{"compound": "bare TiN(100) surface relative to an amorphous Si3N4 surface with NH2 and NH densities of 4.3 and 4.3 nm⁻²", "system": "initial uptake of tris(acetylacetonato)iridium with no inhibitor, 10 Pa precursor partial pressure", "method": "transition-state theory on optB88-vdW//r²SCAN+rVV10 (no better than guessing on published processes)", "remark": "r2SCAN+rVV10 missed its lab check on sticking probabilities; first steps on ideal surfaces, not a film's selectivity; one patch of a glass that a learned potential made; the slab has a lower form; this approach missed its lab check on selectivity; uptake on TiN(100) may be too high", "lg of the uptake rate on TiN(100) relative to that on Si3N4, at 150 °C": 13.7, "lg of the uptake rate on TiN(100) relative to that on Si3N4, at 250 °C": 12.5, "lg of the uptake rate on TiN(100) relative to that on Si3N4, at 350 °C": 11.6}